We ran PBEsol on an atomically thin sheet of BiSrTe₂F and found that its electron affinity is 4.44 eV.

When a sheet of Ge2PBr (+1% biaxial strain in its plane) is calculated with optB88-vdW, the electron affinity is 4.55 eV.

When an atomically thin sheet of BiTeI is calculated with LDA (remark: doubtful), the electron affinity is 4.08 eV.

When an atomically thin sheet of ordered InTa₀.₅Nb₀.₅P₂I₂ is calculated with LDA (remark: doubtful), the electron affinity is 5.45 eV.

We ran r²SCAN on an atomically thin sheet of ordered W₀.₅Mo₀.₅O₃ (remark: doubtful) and found that its electron affinity is 7.14 eV.

We ran PBE on an atomically thin sheet of InGe₂SbS₅ (remark: doubtful) and found that its electron affinity is 4.67 eV.

We ran PBEsol on an atomically thin sheet of ZrHf₂S₆ (biaxial strain ε∥ = -1%) and found that its electron affinity is 5.30 eV.

When a sheet of MgO is calculated with PBEsol, the electron affinity is 1.95 eV.

We ran HSE06 on an atomically thin sheet of ordered ZrTe₀.₅SSe₀.₅ (cell parameters taken from Sn₂TeS₂Se) (remark: doubtful: the step to a band edge, which was taken from another method's bands, may not hold here) and found that its electron affinity is 4.86 eV.

We ran LDA on a sheet of GeSb2Se4 (remark: doubtful) and found that its electron affinity is 4.80 eV.

When a sheet of AsSbSTe2 (-2% biaxial strain in its plane) is calculated with PBE+SOC, the electron affinity is 4.04 eV.

When an atomically thin sheet of ZnGeI₄ is calculated with HSE06, the electron affinity is 3.60 eV.

We ran PBEsol on a sheet of Sc2PCl2I (+3% biaxial strain in its plane) and found that its electron affinity is 3.68 eV.

When an atomically thin sheet of ordered W₀.₅Mo₀.₅S₂ (uniaxially strained in-plane by +1.5%, normal to a shortest lattice vector) is calculated with revPBE+SOC, the electron affinity is 4.18 eV.

When an atomically thin sheet of AlPN₂ is calculated with PBE, the electron affinity is 4.39 eV.

When an atomically thin sheet of BiSrS₂F is calculated with HSE06@PBE, the electron affinity is 4.15 eV.